[HSE06] orthorhombic Lu2S2Te in Immm, orthorhombic: calculated band gap = 2.47 eV
[r²SCAN] orthorhombic Zr2P2TeSe in Imm2, orthorhombic: calculated band gap = 0.00 eV